First-principles data

Crystal & Symmetry & Case & observed & Theory & Remark & Result \\
\hline
HoAsO4 & I41/amd & - & - & r²SCAN & 4f levels left out & ∂E_g/∂p 40.6 meV/GPa; calculated band gap volume deformation potential -5.92 eV; calculated volume deformation potential of the minimum direct band gap -5.92 eV; bulk modulus of elasticity 146 GPa \\
NiIr & R-3m, #166 & - & - & r²SCAN & - & Ni-site V_zz 1.76 ×10²¹ V/m²; asymmetry parameter of the electric field gradient at Ni 0.00; Ni NQCC (absolute value) 6.88 MHz; frequency of the uppermost Ni NQR line 3.44 MHz \\
C8H15N3O2S & P-1, #2 & - & - & r2SCAN+rVV10 & - & electron density-of-states effective mass 5.3 m0; N_C (300 K) 3e+20 cm^-3; energy of the next conduction band above the lowest one 0.11 eV; m_dh* 13 m0; effective DOS N_v (T = 300 K) 1.2e+21 cm^-3; ΔE(VB1–VB2) 0.04 eV \\
Hf3MnIr2 & P4/mmm & 193Ir Mössbauer spectrum & - & r²SCAN & - & isomeric shift of iridium referred to Ir metal 1.42 mm/s \\
vanadium(V) oxide (V2O5) & P-1, #2 & - & - & r²SCAN & - & C45 -3.3 GPa; C46 9.5 GPa; C56 3.1 GPa \\
Ni2Ir & P-3m1, #164 & - & - & r²SCAN & - & color coordinate L* 86; CIELAB red-green coordinate a* 2; CIELAB yellow-blue coordinate b* -1; CIE 1976 a,b chroma 2 \\
HfTaMn4 & P-6m2, #187 & - & - & r²SCAN & - & plasma frequency 1.54 eV; root-mean-square Fermi velocity 1.63 ×10⁵ m/s; ρλ 37.5 ×10⁻¹⁶ Ω m²; minimum plasma frequency 1.13 eV; maximum Drude plasma frequency 2.13 eV; figure of merit ρλ along the optimal transport axis 20.1 ×10⁻¹⁶ Ω m² \\
Bi2Te3 & Fmm2 & - & Bi2Te3 (R-3m): hole mass = 0.2 m_e (300 K) & r2SCAN+rVV10 & - & in-plane effective electron mass m*_e,∥ 0.11 m0; electron density-of-states effective mass 0.15 m0; N_C (300 K) 1.5e+18 cm^-3; energy of the next conduction band above the lowest one 0.58 eV; m_h* 0.37 m0; effective mass of holes within the layers 0.37 m0 \\
HfIrSn & P-62m & 119Sn Mössbauer spectrum & - & r²SCAN & - & chemical isomer shift of tin relative to SnO2 or CaSnO3 1.36 mm/s; Sn Mössbauer ΔE_Q 0.27 mm/s; Sn-site V_zz -3.20 ×10²¹ V/m²; asymmetry parameter of the electric field gradient at Sn 0.21 \\
rhombohedral K2Sn2O3 & - & - & - & r²SCAN & - & n(O 2p) per atom summed over filled states 5.1; normalized first moment of the occupied O 2p projected density of states about the VBM -3.54 eV \\
FrGd2CuS4 & Cmcm, #63 & - & - & r2SCAN+rVV10 & - & hole effective mass along a 1.1 m0; hole effective mass along the c axis 3.2 m0; effective mass of holes in the b direction 4.0 m0 \\
Rb3CuS2 & R-3c, #167 & - & - & r2SCAN+rVV10 & - & effective mass of electrons 0.44 m0 \\
Ga4TiO8 & C2/m & - & - & HSE & - & calculated band gap E_g 4.3 eV \\
colusite Cu13CrGe3S16 & - & - & - & r²SCAN & - & Cr-site V_zz 0.00 ×10²¹ V/m²; Ge-site V_zz 0.27 ×10²¹ V/m²; asymmetry parameter of the electric field gradient at Ge 0.00; Ge NQCC (absolute value) 1.30 MHz; frequency of the uppermost Ge NQR line 0.217 MHz \\
Sc4ZrSb5 & Immm, #71 & - & - & r2SCAN+rVV10 & - & ρ × λ (worst axis) 52.6 ×10⁻¹⁶ Ω m² \\
Nb2RhTe4 & C2/m, #12 & - & - & r²SCAN & - & bulk modulus B 84 GPa \\
Ac2ScInO6 & P21/c, #14 & - & - & r2SCAN shifted to the HSE06 gap & - & static index of refraction (electronic only) 2.03; high-frequency dielectric constant 4.13; RI at 589 nm 2.07; optical anisotropy Δn in the long-wavelength limit 0.018; refractive-index anisotropy at 589 nm 0.020; Abbe coefficient 42 \\
K2HfCl8 & C2/m, #12 & - & - & r2SCAN+rVV10 shifted to the HSE06 gap & - & static index of refraction (electronic only) 1.70; high-frequency dielectric constant 2.88; RI at 589 nm 1.73; optical anisotropy Δn in the long-wavelength limit 0.240; refractive-index anisotropy at 589 nm 0.283; Abbe coefficient 25 \\
Fe14RuIr & Cmmm, #65 & - & - & r²SCAN & - & minimum Fe–Fe interatomic distance 2.45 Å; first-neighbor distance r(Fe–Ir) 2.52 Å; first-neighbor distance r(Fe–Ru) 2.52 Å \\
CsK2Np3S8 & Pc, #7 & - & - & r2SCAN+rVV10 shifted to the HSE06 gap & - & n(589 nm) at 40° from the a axis 2.18; RI at 589 nm (12° from the c axis) 2.53; refractive index at 589 nm for light polarized along b 2.58 \\
Th2RuSe & R-3m, #166 & - & - & r2SCAN+rVV10 & - & volume-specific absorption cross-section σ_abs/V of a small sphere in H₂O (400–700 nm) 11 μm²/μm³; volume-specific absorption cross-section σ_abs/V of a small sphere in H₂O (700–1350 nm) 6.3 μm²/μm³ \\
Cs3K2IrO6 & C2/m, #12 & Ir-193 Moessbauer spectrometry & - & r²SCAN & - & isomeric shift of iridium referred to Ir metal 1.38 mm/s \\
In15SnBi4 & P4/mmm & - & - & r2SCAN+rVV10 & - & real part of the dielectric constant at a wavelength of 633 nm -29; imaginary part of the dielectric constant at a wavelength of 633 nm 23 \\
Ca3Y2Mg4 & P-3m1 & - & - & r²SCAN & - & bare intraband plasma frequency ħω_p 3.00 eV; smallest principal Drude plasma energy ħω_p 2.91 eV; lowest plasmon energy 10.23 eV; localised surface plasmon Q factor (−ε_1/ε_2) for 633 nm light 0.49; solar absorptance of an opaque sample 37 %; fraction of daylight transmitted by a 10-nm-thick film 42 % \\
K3NbF8 & P63mc, #186 & - & - & r²SCAN & - & enthalpy of formation -3.3 eV atom⁻¹ \\
CaO2 & C2/c & - & - & r²SCAN & - & Ca-site V_zz 0.86 ×10²¹ V/m²; asymmetry parameter of the electric field gradient at Ca 0.49; Ca NQCC (absolute value) 0.852 MHz; frequency of the uppermost Ca NQR line 0.178 MHz; O-site V_zz 29.8 ×10²¹ V/m²; asymmetry parameter of the electric field gradient at O 0.08 \\
iron distannide (FeSn2) & Fddd, #70 & - & - & r²SCAN & - & ρ × λ (worst axis) 18.6 ×10⁻¹⁶ Ω m²; transport spin polarization 79 % \\
La2Ir3ZnAl4 & P-4m2, #115 & - & - & r²SCAN & - & ε_2 at 0.5 eV excluding the intraband (Drude) term 62; ε_2 at 0.75 eV excluding the intraband (Drude) term 42; ε_2 at 1 eV excluding the intraband (Drude) term 30; ε_2 at 1.25 eV excluding the intraband (Drude) term 24; ε_2 at 1.5 eV excluding the intraband (Drude) term 26; ε_2 at 2 eV excluding the intraband (Drude) term 17 \\
Sc5Pd4Au & P4/mmm, #123 & - & - & r²SCAN & - & first-neighbor distance r(Sc–Pd) 2.85 Å; first-neighbor distance r(Sc–Au) 2.92 Å \\
Ca3Au9Si2 & Pnnm & - & - & r²SCAN & - & mean net atomic charge of Ca from Bader analysis 1.48 e; mean net atomic charge of Au from Bader analysis -0.68 e; mean net atomic charge of Si from Bader analysis 0.85 e \\
K2FeGeTe4 & I-42m, #121 & - & - & r2SCAN+rVV10 & - & formation energy relative to the convex hull 20 meV atom⁻¹; E_coh per atom 3.18 eV atom⁻¹; crystallographic density D_x 4.71 g cm⁻³; formation energy with SOC -0.573 eV atom⁻¹ \\
VFe3Si4 & R3, #146 & - & - & r²SCAN & - & magnetization M 0.0 μB per atom \\